DFT results

[r2SCAN+rVV10] chalcopyrite ZnSiSb₂, temp. 300 K: cubic force at classical thermal amplitudes (% of harmonic) = 17, % of heat-carrying phonon scattering from 4ph processes = 15, off-diagonal contribution to lattice thermal conductivity in percent = 1
[r2SCAN meta-GGA] AuSn [Pnma]: percent a-axis strain at 1% volumetric strain = 0.10, Δb/b (%) per 1% ΔV/V = 0.69, per cent change in c-axis length for a unit-cell volume change of 1 per cent = 0.21
[r2SCAN meta-GGA] Ba₂Nb₂O₇ [C2/m]: largest phonon frequency in the Brillouin zone = 904 cm-1, maximum ωLO(Γ) = 904 cm-1, phonon band centre = 315 cm-1, Debye temperature from the mean phonon frequency = 605 K, max. phononic bandgap width = 300 cm-1, zero-point vibrational energy = 58.7 meV per atom
[r2SCAN meta-GGA] WRu7 [P-6m2], at 300 K: median free path ℓ of the phonons that carry heat = 30 nm, median group velocity of heat-carrying phonons = 2.3 km s⁻¹, median phonon scattering time for heat-carrying modes = 15 ps